DFT results

According to r2SCAN+rVV10, a film of Bi₂Te₂Se(0001) [R3̄m] on CsAgO(110) [I4/m] has a work of separation W_sep of 0.30 J/m2, a minimum atom–atom distance between film and substrate of 3.61 Å and an interface dipole of 1.58 eV.